Task: estimate the DFT-HSE06 result for Pb5Si4C3 (space group Pm) (pressurized to 2 GPa).
Answer: computed band gap 0.00 eV

Q: What does DFT-r2SCAN give for Zr2GeAs3 (space group P-4m2)?
A: The lattice constant a is 3.716 Å, the lattice constant c is 8.278 Å, the density is 6.970 g/cm³ and the mean distance to the nearest neighbour is 2.738 Å.

Q: What does GFN1-xTB (tight binding) give for ZrS3 (space group P2_1/m) (remark: doubtful: it relaxed to a cell whose proportions differ from the given one's by over 8%)?
A: The mean electron effective mass is 0.88 m_e.

Task: estimate the DFT-PBEsol result for Ba2Li6In (space group P-3m1).
Answer: lowest optical phonon at the zone centre (negative if imaginary) 60.15 cm⁻¹, reflectance at 589 nm 67.03 %, refractive index at 589 nm 1.235, extinction coefficient at 589 nm 3.160, refractive index at 193 nm 0.588 and extinction coefficient at 193 nm 0.896

Task: estimate the DFT-HSE06 result for HfZr4In (space group Cmmm).
Answer: density of states within about 0.2 eV of the Fermi level 0.915 states/eV per atom

Q: What does DFT-PBEsol give for Sr4Zr3O10 (space group I4/mmm) (uniaxial [100] strain of +1%)?
A: The hole mass (harmonic mean over directions) is 1.366 m_e, the energy relative to the unstrained cell is 1.123 meV/atom and the uniaxial stress, positive in tension is 2.637 GPa.

In the lab, unstrained AgInSe2 (chalcopyrite, I-42d) shows a refractive index of 2.62 (at 10600 nm).
Task: estimate the DFT-HSE06 result for chalcopyrite AgInSe2 (uniaxial [001] strain of +2.4%).
Answer: onset of strong absorption (10 per μm) 2.516 eV, reflectance at 589 nm 21.68 %, refractive index at 589 nm 2.705, extinction coefficient at 589 nm 0.298, refractive index at 193 nm 2.240 and extinction coefficient at 193 nm 1.522

Task: estimate the DFT-PBEsol result for Sr3Zn (space group P4/mmm) (+1% (001) biaxial strain).
Answer: volume 39.7 Å³/atom

Task: estimate the r2SCAN+rVV10 result for InAl2C (space group P6_3/mmc) (pressurized to 2 GPa).
Answer: volume 14.4 Å³/atom

Q: What does LMBJ give for MgCu2SiSe4 (space group Pmn21)?
A: The computed smallest direct gap is 1.656 eV.

Task: estimate the DFT-PBEsol result for In4AlP2Sb3 (space group Imm2).
Answer: lowest optical phonon at the zone centre (negative if imaginary) 29.77 cm⁻¹

Q: What does DFT-HSE06 give for body-centered tetragonal In (uniaxial [001] strain of +1%)?
A: The density of states within about 0.2 eV of the Fermi level is 0.363 states/eV per atom and the mean Fermi velocity is 18.07 10⁵ m/s.

Task: estimate the PET-MAD-S 1.6 (machine-learned potential) result for ZnGe3C2 (space group P3m1).
Answer: formation energy 0.78 eV/atom

Q: What does HSE06+D3 give for AgH4WNSe4 (space group I-4) (cell parameters taken from AgH4WNS4)?
A: The computed band gap is 1.84 eV.

Q: What does PET-OMat-S (machine-learned potential) give for CdScAu (space group P-62m)?
A: The lowest optical phonon at the zone centre (negative if imaginary) is 60.02 cm⁻¹.

Q: What does DFT-PBEsol give for Sc2FeIn4Sn2 (space group I4/mmm)?
A: The lowest optical phonon at the zone centre (negative if imaginary) is 43.76 cm⁻¹.

Task: estimate the DFT-PBEsol result for Ba2BiTaO6 (space group C2/m) (uniaxial [010] strain of -4.5%).
Answer: mean electron effective mass 0.47 m_e

Task: estimate the DFT-r2SCAN result for HfNbO4 (space group Pc).
Answer: formation energy -3.21 eV/atom

Q: What does DFT (LDA) give for Ni2GeS4 (space group Fd-3m) (remark: doubtful)?
A: The shear modulus (Hill average) is 23.72 GPa, the Young's modulus (Hill average) is 66.29 GPa and the Poisson's ratio (Hill average) is 0.397.

Task: estimate the DFT-PBEsol result for CO2-I (pressurized to 1 GPa).
Answer: hole mass (harmonic mean over directions) 4.537 m_e

Task: estimate the DFT-PBEsol result for TiTaMoIr (space group F-43m).
Answer: lowest optical phonon at the zone centre (negative if imaginary) 162.2 cm⁻¹

Q: What does DFT-HSE06 give for Pt2In (space group P6_3/mmc) (pressurized to 10 GPa)?
A: The density of states within about 0.2 eV of the Fermi level is 0.196 states/eV per atom.

Q: What does DFT-PBEsol give for InAl2N2As (space group P3m1)?
A: The volume is 15.8 Å³/atom.

Task: estimate the DFT-r2SCAN result for Bi2O2Te (space group I4/mmm) (+1.6% biaxial strain in the (100) plane).
Answer: density of states within about 0.2 eV of the Fermi level 0.036 states/eV per atom, energy relative to the unstrained cell 3.879 meV/atom and mean in-plane stress, positive in tension 2.006 GPa